According to optB88-vdW//rev-vdW-DF2, loss of the cyclic CH2CHCHCHCHCH ligand from adsorbed Ru(cyclo-CH2CHCHCHCHCH) to the Ru(0001) surface, leaving Ru* (remark: this method puts whole depositions too far uphill) has a reaction energy (each species adsorbed separately) of -0.45 eV. According to optB88-vdW//rev-vdW-DF2, SiHI(ads) → SiH(ads) + I(ads) on the Mo(321) surface (remark: not checked against measurements) has a reaction energy (each species adsorbed separately) of -1.95 eV.